r²SCAN+rVV10 run on TaN(10-10) [P-6m2] on CoO(100) finished: shortest interatomic distance across the interface = 1.97 Å, interface dipole = 1.88 eV
r²SCAN+rVV10 run on TiN(001)–RhSi(001) interface finished: work of separation = 1.76 J/m^2, adhesion energy W_ad (capped at twice the metal's surface energy) = 1.76 J/m^2, Young's contact angle = 91 deg, equilibrium interface separation d_eq = 2.11 Å
r²SCAN+rVV10 with HSE06 band edges run on film of NbC(100) on ferroelectric orthorhombic ZrO2(100) (remark: this method failed a lab check: a barrier's change between two metals on one substrate) finished: n-type barrier height = 1.53 eV, p-type barrier height = 3.97 eV
r2SCAN run on interface between Ti3Au and CdS(10-10) finished: γ_int = -0.45 J/m^2
r²SCAN+rVV10 run on P-3m1 MgAl2C2(0001) on P-3m1 La2O3(0001) finished: work of separation = 1.03 J/m^2, shortest interatomic distance across the interface = 1.86 Å, interface dipole = 0.82 eV
r²SCAN with HSE06 band edges run on a-ZrO2 covered by NbW (remark: a learned potential made the glass; doubtful) finished: p-type barrier height = 3.88 eV
r²SCAN with HSE06 band edges run on a-Al2O3 covered by IrSi3 (remark: a learned potential made the glass; doubtful) finished: p-type barrier height = 4.24 eV
r²SCAN+rVV10 run on SrBi2O4(100) on La2Hf2O7(110) finished: work of separation = 0.50 J/m^2, shortest interatomic distance across the interface = 2.23 Å, interface dipole = -0.60 eV
r2SCAN run on TaRh3 on BeTe(110) finished: γ_int = 0.82 J/m^2
r²SCAN+rVV10 with HSE06 band edges run on film of Ti3SiC2(0001) on cubic GeTe(111) (remark: this method failed a lab check: a barrier's change between two metals on one substrate) finished: n-type barrier height = -0.02 eV, p-type barrier height = 0.30 eV
r²SCAN with HSE06 band edges run on interface between FeZn13 and α-Ga2O3(0001) (remark: this method failed its lab check) finished: n-type barrier height = 0.91 eV, p-type barrier height = 3.72 eV
r2SCAN run on interface between ZrW2 and CdSe(0001) finished: γ_int = 0.25 J/m^2